Simulation summary

BaV2TeO8 (P21/c) by DFT (r2SCAN) -> bulk modulus 41 GPa
RbF·H2O (Cm, #8) by r2SCAN+rVV10 -> bulk modulus 25 GPa